ordered Ta0.5Nb0.5P (space group Imm2) | PET-OMAD-S (machine-learned potential) | VRH shear modulus G: 101.1 GPa | isotropic Young's modulus in the Voigt–Reuss–Hill (VRH) scheme: 257.4 GPa | ν (Hill average): 0.273 | longitudinal sound velocity vl (polycrystalline): 6.000 km/s | vt (polycrystal): 3.354 km/s | Debye temperature derived from elastic moduli: 445.8 K